Zn16S15 in I-43m by DFT-r2SCAN -> E<sub>form</sub> -0.89 eV per atom
Zr6Si2B in P-62m by DFT-r2SCAN -> V/N 18.7 Å^3/atom
Si1 Y3 in Pnma, No. 62 by DFT-r2SCAN (remark: the magnetic order is undecided) -> net magnetization 0.28 μB/atom
AuCd-type MoIr, (011) surface by DFT-r2SCAN -> work function Φ 4.63 eV
Be1 N2 W1 in R3m, No. 160 by DFT-r2SCAN -> net magnetization 0.00 μB/atom
Al2 Hf2 O7 in Fd-3m, No. 227 by DFT-PBEsol -> E<sub>form</sub> -3.17 eV per atom
Rb3 S15 Sc7 Zr3 in Cm, No. 8, (001) surface by DFT-r2SCAN -> surface energy per unit area 0.34 J/m2
Mg4 O16 S3 Se1 in P-4m2, No. 115 by DFT-r2SCAN -> bulk modulus K 99 GPa
Bi4GeS8 in F-43m by DFT-r2SCAN -> net magnetization 0.00 μB/atom
ordered Ge<sub>0.25</sub>Si<sub>0.75</sub> in Pmma, No. 51 by the study of doping limits (r2SCAN+rVV10, against HSE06's band edges) -> CBM energy minus n-type Fermi-level pinning energy -1.54 eV, E<sub>pin</sub>(p-type) − E<sub>VBM</sub> -1.49 eV
Cu4 F5 Li1 Mg5 O20 S5 in P-1, No. 2 by DFT-r2SCAN -> E<sub>form</sub> -2.00 eV per atom
Fe1 Mn3 Os4 in P4/mmm, No. 123 by DFT-r2SCAN -> net magnetization 0.04 μB/atom